Computed values

HSE06 hybrid DFT run on 4H-silicon carbide, As-on-Si substitution complexed with a Cl-on-C substitution, charge-state-specific ground-state geometry (remark: not checked against measurements) finished: change in defect formation energy at -1.5% volumetric strain under hydrostatic deformation, charge state 0 = 365 meV, change in defect formation energy at +1.5% volumetric strain under hydrostatic deformation, charge state 0 = -360 meV, ΔE_form (-2% biaxial strain, (001) plane, q = 0) = 805 meV, ΔE_form (+2% biaxial strain, (001) plane, q = 0) = -880 meV, E_form(ε = -1%) − E_form(ε = 0), uniaxial σ ∥ [100], q = 0, lowest-energy orientation = 128 meV, E_form(ε = +1%) − E_form(ε = 0), uniaxial σ ∥ [100], q = 0, lowest-energy orientation = -193 meV